DFT results

* RuCoCu (space group P-3m1): HSE12 net magnetic moment μ 1.1 μB per atom
* VTe4 (space group P4/nbm), two-dimensional crystal, 1-layer-thick film: HSE06+D3(BJ) net magnetic moment μ 0.3 μB per atom
* TiBiSe2 (space group P-6m2), (11-20) surface, t_film = 3.5 Å: DFT-PBEsol (remark: doubtful) net magnetic moment μ 0.1 μB per atom
* iron dititanate (space group Cmcm), (001) surface, t_film = 20.0 Å: DFT-r2SCAN net magnetic moment μ 0.5 μB per atom